[r2SCAN] ordered Hf₀.₅Zr₀.₅Rh (Amm2): absolute value of eQV_zz/h at the zirconium nucleus = 18.1 MHz, highest ν_NQR(Zr) = 5.01 MHz
[r2SCAN] La₂AlGe₂ (C2/m) (remark: metallic, and in good metals electrons carry most of the heat): bulk-to-shear modulus ratio = 1.55, v_l = 4.58 km/s, transverse sound velocity = 2.70 km/s, average elastic wave velocity v_m = 2.99 km/s, θ_D = 303 K, minimum lattice thermal conductivity = 0.64 W/m·K
[r2SCAN] Ca₄Ir₆O₁₉ (I23): shear modulus of elasticity = 34.8 GPa, Young's modulus E = 93.0 GPa, transverse contraction ratio = 0.33, ρ = 7.19 g/cm^3, bulk modulus −V(∂P/∂V) = 93.2 GPa, universal anisotropic index = 1.7
[r2SCAN] YZrNbN3 (P21/m): 2p orbital population per N atom (occupied states) = 4.1, band center ε_2p − E_F of occupied N states = -4.23 eV